[WC] rutile tin dioxide in P4_2/mnm, No. 136, started as Pnnm: relative energy (rutile phase = 0) = 0.000 meV/atom